crystal  symmetry  system  functional  remark  result
Zr_ad on Al/Zr-terminated ZrAl(001) (CrB prototype)  -  ideal bulk termination  RPBE + transition-state theory with r²SCAN vibrations  the same calculation in r2SCAN missed its lab check on pure metals' adatoms; its lowest form is Zr on Al's site plus Al adatom; uses lower magnetic states in which it wasn't relaxed; this ideal face wouldn't be stable in equilibrium  log10 of the defect's own diffusion coefficient in cm²/s at 300 °C (along [100]) -15.7
single silicon adatom on the silicon-terminated (211) face of CuAl$_2$-structured Ta$_2$Si  -  topmost atoms moved to the most favorable positions found, as-cut periodicity retained  r²SCAN + transition-state theory with r²SCAN vibrations  this method missed its lab check on pure metals' adatoms; a lower path may exist; this form of the face wouldn't be stable in equilibrium  log10 of the defect's own diffusion coefficient in cm²/s at 300 °C (across [-111]) -17.3
Al3 Ni1  Pnma, #62  aluminum-on-nickel-site plus nickel monovacancy pair  r²SCAN + transition-state theory with r²SCAN vibrations  this method missed its lab check on diffusion in compounds; a lower path may exist  log10 of the defect's own diffusion coefficient in cm²/s at 300 °C (along a) -26.4
zirconium monosilicide  Cmcm, #63  zirconium-on-silicon-site plus silicon monovacancy pair  r²SCAN + transition-state theory with r²SCAN vibrations  this method missed its lab check on diffusion in compounds  log10 of the defect's own diffusion coefficient in cm²/s at 300 °C (along a) -35.5
Rh2 Si1  Pnma, #62  Rh–Si vacancy pair  PBEsol + transition-state theory with r²SCAN vibrations  the same calculation in r2SCAN missed its lab check on diffusion in compounds; a lower path may exist  log10 of the defect's own diffusion coefficient in cm²/s at 300 °C (along a) -12.6
Ti adatom on Al-terminated Cmmm Al2Ti(001)  -  energetically favored termination of the ideal surface, Miller indices for a < b  r²SCAN + transition-state theory with r²SCAN vibrations  this method missed its lab check on pure metals' adatoms; its lowest form is Ti on Al's site plus Al adatom; uses lower magnetic states in which it wasn't relaxed; this ideal face wouldn't be stable in equilibrium  log10 of the defect's own diffusion coefficient in cm²/s at 300 °C (across [100]) -16.6; log10 of the surface mass-transport diffusivity δD in cm³/s at 100 °C (across [100], stoichiometric crystal) -44.2; log10 of the surface mass-transport diffusivity δD in cm³/s at 300 °C (across [100], stoichiometric crystal) -31.8; log10 of the surface mass-transport diffusivity δD in cm³/s at 400 °C (across [100], stoichiometric crystal) -28.4
Al8 Mo3  C2/m, #12  Al–Mo vacancy pair, β = 101°  RPBE + transition-state theory with r²SCAN vibrations  the same calculation in r2SCAN missed its lab check on diffusion in compounds; a lower path may exist; uses lower magnetic states in which it wasn't relaxed  log10 of the defect's own diffusion coefficient in cm²/s at 300 °C (along c) -29.9
Si adatom on TiSi$_2$(111) (C54 structure, Si termination)  -  top atoms shifted to the lowest form found in the cut's own cell, with a the shortest axis and c the longest  RPBE + transition-state theory with r²SCAN vibrations  the same calculation in r2SCAN missed its lab check on pure metals' adatoms; a lower path may exist; the path runs obliquely to this direction  log10 of the defect's own diffusion coefficient in cm²/s at 300 °C (across [-110]) -8.2; log10 of the surface mass-transport diffusivity δD in cm³/s at 100 °C (across [-110], stoichiometric crystal) -27.1; log10 of the surface mass-transport diffusivity δD in cm³/s at 300 °C (across [-110], stoichiometric crystal) -21.2; log10 of the surface mass-transport diffusivity δD in cm³/s at 400 °C (across [-110], stoichiometric crystal) -19.5
Al adatom on Al-terminated θ-CuAl2(001)  -  lowest-energy termination, no surface reconstruction  RPBE + transition-state theory with r²SCAN vibrations  the same calculation in r2SCAN missed its lab check on pure metals' adatoms  log10 of the defect's own diffusion coefficient in cm²/s at 300 °C -5.1; log10 of the surface mass-transport diffusivity δD in cm³/s at 100 °C (stoichiometric crystal) -19.7; log10 of the surface mass-transport diffusivity δD in cm³/s at 300 °C (stoichiometric crystal) -15.9; log10 of the surface mass-transport diffusivity δD in cm³/s at 400 °C (stoichiometric crystal) -14.9
Al1 Au1  P2$_1$/m, #11  Al vacancy (VAl), β = 92°  PBEsol + transition-state theory with r²SCAN vibrations  the same calculation in r2SCAN missed its lab check on diffusion in compounds; the path runs obliquely to this direction  log10 of the defect's own diffusion coefficient in cm²/s at 300 °C (across (001)) -9.5
the Si vacancy on Ir/Si-terminated MnP-type IrSi(010)  -  ideal cut  PBEsol + transition-state theory with r²SCAN vibrations  the same calculation in r2SCAN missed its lab check on pure metals' adatoms; the perfect crystal would probably distort at 0 K; a lower path may exist; this ideal face wouldn't be stable in equilibrium; the crystal distorts easily, so it may depend on the cell  log10 of the defect's own diffusion coefficient in cm²/s at 300 °C (across [100]) -13.2
Au adatom on Al-terminated fluorite AuAl2(111)  -  lowest-energy termination, no surface reconstruction  PBEsol + transition-state theory with r²SCAN vibrations  the same calculation in r2SCAN missed its lab check on pure metals' adatoms; this ideal face wouldn't be stable in equilibrium  log10 of the defect's own diffusion coefficient in cm²/s at 300 °C -10.9; log10 of the surface mass-transport diffusivity δD in cm³/s at 100 °C (stoichiometric crystal) -27.9; log10 of the surface mass-transport diffusivity δD in cm³/s at 300 °C (stoichiometric crystal) -21.8; log10 of the surface mass-transport diffusivity δD in cm³/s at 400 °C (stoichiometric crystal) -20.1
Pd vacancy defect on the Fe$_2$P-type Pd$_2$Si(10$\bar{1}$0) surface terminated by both Pd and Si atoms  -  lowest-energy termination, no surface reconstruction  RPBE + transition-state theory with r²SCAN vibrations  the same calculation in r2SCAN missed its lab check on pure metals' adatoms; the vibrations may not be converged with the k-points; the crystal distorts easily, so it may depend on the cell; may be far off, as the crystal is nearly unstable  log10 of the defect's own diffusion coefficient in cm²/s at 300 °C (along [001]) -6.6; log10 of the surface mass-transport diffusivity δD in cm³/s at 100 °C (along [001], stoichiometric crystal) -22.9; log10 of the surface mass-transport diffusivity δD in cm³/s at 300 °C (along [001], stoichiometric crystal) -19.0; log10 of the surface mass-transport diffusivity δD in cm³/s at 400 °C (along [001], stoichiometric crystal) -17.9
Ru_ad on Al/Ru-terminated Ru$_2$Al$_3$(110) (Os$_2$Al$_3$ prototype)  -  ideal bulk termination  PBEsol + transition-state theory with r²SCAN vibrations  the same calculation in r2SCAN missed its lab check on pure metals' adatoms; its lowest form is Ru on Al's site plus Al adatom; this ideal face wouldn't be stable in equilibrium; uses lower magnetic states in which it wasn't relaxed  log10 of the defect's own diffusion coefficient in cm²/s at 300 °C (across [-110]) -16.6; log10 of the surface mass-transport diffusivity δD in cm³/s at 100 °C (across [-110], stoichiometric crystal) -50.8; log10 of the surface mass-transport diffusivity δD in cm³/s at 300 °C (across [-110], stoichiometric crystal) -36.4; log10 of the surface mass-transport diffusivity δD in cm³/s at 400 °C (across [-110], stoichiometric crystal) -32.5
Ru2 Si1  Pnma, #62  native Si interstitial (Si$_\text{i}$)  r²SCAN + transition-state theory with r²SCAN vibrations  this method missed its lab check on diffusion in compounds; a lower path may exist  log10 of the defect's own diffusion coefficient in cm²/s at 300 °C (along a) -10.7
pentatitanium trisilicide  P6$_3$/mcm, #193  Ti–Si vacancy pair  PBEsol + transition-state theory with r²SCAN vibrations  the same calculation in r2SCAN missed its lab check on diffusion in compounds  log10 of the defect's own diffusion coefficient in cm²/s at 300 °C (in the basal plane) -17.5
nickel monosilicide  Pnma, #62  Ni vacancy (VNi)  PBEsol + transition-state theory with r²SCAN vibrations  the same calculation in r2SCAN missed its lab check on diffusion in compounds; a lower path may exist  log10 of the defect's own diffusion coefficient in cm²/s at 300 °C (along a) -22.0
Al3Y  P63/mmc  Al-Y divacancy  r²SCAN + transition-state theory with r²SCAN vibrations  this method missed its lab check on diffusion in compounds; a lower path may exist  log10 of the defect's own diffusion coefficient in cm²/s at 300 °C (in the basal plane) -22.7
dizirconium silicide  I4/mcm, #140  native Si interstitial (Si$_\text{i}$)  r²SCAN + transition-state theory with r²SCAN vibrations  this method missed its lab check on diffusion in compounds  log10 of the defect's own diffusion coefficient in cm²/s at 300 °C (along c) -6.9
W5Si3  I4/mcm  Si on W's site paired with one W vacancy  r²SCAN + transition-state theory with r²SCAN vibrations  this method missed its lab check on diffusion in compounds; a lower path may exist  log10 of the defect's own diffusion coefficient in cm²/s at 300 °C (in the basal plane) -36.0
cobalt monosilicide  P2$_1$3, #198  cobalt-on-silicon-site plus silicon monovacancy pair  r²SCAN + transition-state theory with r²SCAN vibrations  this method missed its lab check on diffusion in compounds; uses lower magnetic states in which it wasn't relaxed  log10 of the defect's own diffusion coefficient in cm²/s at 300 °C -12.5
single Al vacancy on CuAl(20$\bar{1}$) (C2/m structure, Al/Cu termination)  -  ideal cut, cell with β = 125°  r²SCAN + transition-state theory with r²SCAN vibrations  this method missed its lab check on pure metals' adatoms; a lower form of the defect may exist; another, rearranged cut of this plane is lower; this ideal face wouldn't be stable in equilibrium  log10 of the defect's own diffusion coefficient in cm²/s at 300 °C (along [0-10]) -10.0; log10 of the surface mass-transport diffusivity δD in cm³/s at 100 °C (along [0-10], stoichiometric crystal) -35.8; log10 of the surface mass-transport diffusivity δD in cm³/s at 300 °C (along [0-10], stoichiometric crystal) -26.6; log10 of the surface mass-transport diffusivity δD in cm³/s at 400 °C (along [0-10], stoichiometric crystal) -24.0
scandium monosilicide  Cmcm, #63  Sc–Si vacancy pair  RPBE + transition-state theory with r²SCAN vibrations  the same calculation in r2SCAN missed its lab check on diffusion in compounds; a lower path may exist  log10 of the defect's own diffusion coefficient in cm²/s at 300 °C (along a) -16.7
YSi  Cmcm  interstitial Y  PBEsol + transition-state theory with r²SCAN vibrations  the same calculation in r2SCAN missed its lab check on diffusion in compounds  log10 of the defect's own diffusion coefficient in cm²/s at 300 °C (along a) -8.7
Si vacancy on the Si-terminated (011) surface of MnP-type RhSi  -  lowest-energy termination, no surface reconstruction  RPBE + transition-state theory with r²SCAN vibrations  the same calculation in r2SCAN missed its lab check on pure metals' adatoms  log10 of the defect's own diffusion coefficient in cm²/s at 300 °C (along [100]) -20.1; log10 of the surface mass-transport diffusivity δD in cm³/s at 100 °C (along [100], stoichiometric crystal) -53.2; log10 of the surface mass-transport diffusivity δD in cm³/s at 300 °C (along [100], stoichiometric crystal) -37.3; log10 of the surface mass-transport diffusivity δD in cm³/s at 400 °C (along [100], stoichiometric crystal) -32.9
Zr adatom on Al-terminated D023 Al3Zr(110)  -  lowest-energy termination, no surface reconstruction  PBEsol + transition-state theory with r²SCAN vibrations  the same calculation in r2SCAN missed its lab check on pure metals' adatoms; its lowest form is Zr on Al's site plus Al adatom; a lower path may exist  log10 of the defect's own diffusion coefficient in cm²/s at 300 °C (across [-110]) -13.7; log10 of the surface mass-transport diffusivity δD in cm³/s at 100 °C (across [-110], stoichiometric crystal) -49.0; log10 of the surface mass-transport diffusivity δD in cm³/s at 300 °C (across [-110], stoichiometric crystal) -35.0; log10 of the surface mass-transport diffusivity δD in cm³/s at 400 °C (across [-110], stoichiometric crystal) -31.1
iridium  Fm$\bar{3}$m, #225  monovacancy (VIr)  RPBE + transition-state theory with r²SCAN vibrations  the same calculation in r2SCAN missed its lab check on diffusion in compounds, but not in pure metals  log10 of the defect's own diffusion coefficient in cm²/s at 300 °C -22.2
Ni vacancy on Al/Ni-terminated D513 Ni2Al3(01-11)  -  lowest-energy termination, no surface reconstruction  r²SCAN + transition-state theory with r²SCAN vibrations  this method missed its lab check on pure metals' adatoms; a lower path may exist; this ideal face wouldn't be stable in equilibrium  log10 of the defect's own diffusion coefficient in cm²/s at 300 °C (across [100]) -24.2
Hf2Si  I4/mcm  Hf vacancy  PBEsol + transition-state theory with r²SCAN vibrations  the same calculation in r2SCAN missed its lab check on diffusion in compounds  log10 of the defect's own diffusion coefficient in cm²/s at 300 °C (in the basal plane) -17.8
Al adatom on the Al/Sc-terminated (211) surface of Cu3Au-type Al$_3$Sc  -  lowest-energy termination, no surface reconstruction  r²SCAN + transition-state theory with r²SCAN vibrations  this method missed its lab check on pure metals' adatoms; uses lower magnetic states in which it wasn't relaxed  log10 of the defect's own diffusion coefficient in cm²/s at 300 °C (along [01-1]) -7.5; log10 of the surface mass-transport diffusivity δD in cm³/s at 100 °C (along [01-1], stoichiometric crystal) -22.1; log10 of the surface mass-transport diffusivity δD in cm³/s at 300 °C (along [01-1], stoichiometric crystal) -17.5; log10 of the surface mass-transport diffusivity δD in cm³/s at 400 °C (along [01-1], stoichiometric crystal) -16.2
single aluminum atom adsorbed on the Al-terminated (101) facet of Al$_3$Hf in the D022 phase  -  lowest-energy termination, no surface reconstruction  PBEsol + transition-state theory with r²SCAN vibrations  the same calculation in r2SCAN missed its lab check on pure metals' adatoms  log10 of the defect's own diffusion coefficient in cm²/s at 300 °C (along [010]) -3.5; log10 of the surface mass-transport diffusivity δD in cm³/s at 100 °C (along [010], stoichiometric crystal) -24.3; log10 of the surface mass-transport diffusivity δD in cm³/s at 300 °C (along [010], stoichiometric crystal) -19.0; log10 of the surface mass-transport diffusivity δD in cm³/s at 400 °C (along [010], stoichiometric crystal) -17.5
Al5 W1  P6$_3$22, #182  Al vacancy (VAl)  r²SCAN + transition-state theory with r²SCAN vibrations  this method missed its lab check on diffusion in compounds  log10 of the defect's own diffusion coefficient in cm²/s at 300 °C (in the basal plane) -7.7